DFT results

Calculations on interstitial O near the interface of SiO2 on the polar faces of 4H-SiC (model 3) (4.6 Å into the 4H-SiC from interface 1, the Si face, (0001), of 4H-SiC against SiO2, bonded to 1 C + 1 Si at charge 0, bonded to 3 Si at charge -2) with HSE (remark: one site in one model; this method missed its lab check) yield a defect effective U parameter centered on charge state -1 of -1.32 eV.